r2SCAN meta-GGA run on interstitial hydrogen in a monoclinic HfO2(001) stack between TaN(001) electrodes, located in the electrode at a distance of 3.3 Å from interface #1, areal concentration 7.5×10¹³ cm⁻² (remark: one site in one model; includes a wider rearrangement of the stack; not checked against measurements) finished: formation energy at the electrode's Fermi level (against H2 molecules) = 0.79 eV
HSE06 ΔSCF on r²SCAN geometries run on a-InGaZnO4 at a low density of 5.53 g/cm³, O atom (neighbours Ga at 1.84 Å (which has 4 O), Ga at 1.87 Å (4 O), Zn at 2.00 Å (4 O); 2.7 Å from the defect) at an O vacancy holding one H (charge -1; as H on metal; the missing O was bonded to 1 In, 1 Ga and 1 Zn; nearest metals Zn at 1.8 Å, In at 2.4 Å, Ga at 2.8 Å, In at 2.9 Å and Zn at 3.0 Å) (remark: not checked against measurements; a learned potential made the glass; metals trap two of the electrons, and in HSE06 such forms are almost never as stable as charge +1; includes a lasting rearrangement of the glass; without the cell's charged background, about 0.2 eV higher per unit of positive charge) finished: core-level O 1s binding-energy shift (relative to its element's mean in the defect-free film) = 0.94 eV